Simulation summary

Q: What does transition-state theory on ωB97M-V//r2SCAN+rVV10 give for the reaction O-H* + AlCl3 → O-AlCl2* + HCl (first ligand exchange) on hydroxylated wurtzite ZnO(0001), with 5.6 bridging OH per nm² (1.08 nm² cell) (remark: r2SCAN+rVV10 missed its lab check on barriers; the polar slab has an unscreened field)?
A: The base-10 logarithm of the rate constant (s⁻¹) at 100 °C, with an intermediate as the initial state is -14.7, the base-10 logarithm of the rate constant (s⁻¹) at 200 °C, with an intermediate as the initial state is -8.6, the base-10 logarithm of the rate constant (s⁻¹) at 300 °C, with an intermediate as the initial state is -4.7 and the base-10 logarithm of the rate constant (s⁻¹) at 400 °C, with an intermediate as the initial state is -1.9.

Task: estimate the ωB97M-V/C-PCM//B3LYP-D4 result for the wet chemical oxidation of the Si-Si bond in silicon (cluster model Si(SiH3)(OH)2-SiH3) by aqueous HO2⁻ (explicit solvation by 3 extra waters, 1 molar etchant, oxidation in more than one elementary step) (remark: this method missed its lab check).
Answer: complexation free energy at 25 °C (reactant complex minus separated reactants) -21.2 kJ mol⁻¹, Gibbs free energy of the first transition state (Si-O bond formation) relative to the separated reactants at 25 °C 9.2 kJ mol⁻¹, free energy ΔG of the reaction intermediate referenced to infinitely separated reactants (adduct, 25 °C) -10.5 kJ mol⁻¹, free energy of the second transition state (formation of the Si-O bond, cleavage of the Si-Si and O-O bonds and 3 hydrogen transfers) with respect to the isolated reactants at 25 °C 2.0 kJ mol⁻¹ and Gibbs free energy of the product complex relative to the separated reactants at 25 °C -569.2 kJ mol⁻¹

Q: What does HSE06-D3//r2SCAN+rVV10 give for Al(NMe2)3 adsorbed on Si0.5Ge0.5(100)-(2×1), with one H on each dimer atom (molecular adsorption, coverage 0.82 nm⁻²) (remark: not checked against measurements; one random arrangement of the alloy; counts from the monomer, though the vapour can be largely dimers; at best metastable, as a reacted form is lower in r2SCAN+rVV10)?
A: The adsorption energy, defined as E(adsorbate/surface) − E(surface) − E(free adsorbate) is -0.77 eV.

Q: What does ωB97M-V//ωB97X-D3(BJ) give for the gas-phase dissociation WMe3⁺ → WMe2 + CH3⁺ (remark: not checked against measurements; a ground state's spin is unsure)?
A: The ΔE_diss(0 K) is 5.84 eV.